## free-standing ZrO2 slab (parent phase: polar orthorhombic Pca21, orientation: (101), cation layers: 8), polarization along c, 1 × 3:2 replacement of O by N on each face per 37 Å² cell, faces identified by the polarization direction as cut
LDA on r2SCAN+rVV10 geometries results
remark: not checked against measurements; the film left that phase as it relaxed, and what it became depends on the search; the bare film is only metastable
energy change from the bare film (per 3 O replaced by 2 N, taking up NH3 and giving off H2O, negative if favorable): 4.079 eV